Zn3S2Se [P3m1] (P3m1 order with 17% unlike pairs) was studied in DFT (PBEsol), where its calculated Eg^dir equals 1.442 eV.